First-principles data

NbIr/SiGe(110) contact | r²SCAN with HSE06 band edges (remark: this method failed its lab check) | electron barrier: 0.71 eV | hole barrier: 0.33 eV
ScCu/Ga2AsP(001) contact | r2SCAN | interface energy: -0.91 J/m²